Simulation summary

LiZn2AlO4 (I-42m), Si_Al defect, 1 in 5 by r²SCAN+rVV10 (remark: doubtful) → substitutional energy 1.61 eV